| Formula | Functional | Remark | Log10 of an upper bound on the rate constant in cm³ molecule⁻¹ s⁻¹ (100 °C, high-pressure limit) | Log10 of an upper bound on the rate constant in cm³ molecule⁻¹ s⁻¹ (200 °C, high-pressure limit) | Log10 of an upper bound on the rate constant in cm³ molecule⁻¹ s⁻¹ (300 °C, high-pressure limit) | Log10 of an upper bound on the rate constant in cm³ molecule⁻¹ s⁻¹ (400 °C, high-pressure limit) |
|---|---|---|---|---|---|---|
| protolysis reaction RhCl(PF₃)₂(g) + CH₃CH(CH₃)OH(g) → Rh(CH₃CH(CH₃)O)(PF₃)₂(g) + HCl(g) | collision-limit rate theory on PW6B95-D3(BJ)//ωB97X-D3(BJ) | the same calculation in ωB97M-V missed its lab check on rates; no saddle was found, and the real rate may be far lower | -22.3 | -20.1 | -18.6 | -17.5 |
| exchange reaction Zr(CH₃)₂Cl₂(g) + Al(CH₃)₃(g) → Zr(CH₃)₃Cl(g) + Al(CH₃)₂Cl(g) | collision-limit rate theory on PBE0-D3(BJ)//ωB97X-D3(BJ) | not checked against measurements; no saddle was found, and the real rate may be far lower | -13.9 | -12.8 | -12.1 | -11.5 |